Simulation summary

formula	space group	system	theory	result
InCrO3	R3c	(10-10)-plane biaxial strain: -1%	MACE-MPA-0 (machine-learned potential)	atomic volume 11.4 Å3/atom
rock salt lanthanum monoselenide	Fm-3m	-	DFT (PBE)	density of electronic states g(E) within roughly 0.2 eV on either side of the Fermi level 0.640 states/eV per atom; mean Fermi velocity ⟨vF⟩ 6.451 10⁵ m/s; polycrystalline shear modulus in the Voigt-Reuss-Hill approximation 31.58 GPa; Young's modulus E in the Hill approximation 82.21 GPa; elastic stiffness constant C11 169.2 GPa; elastic stiffness constant C12 19.00 GPa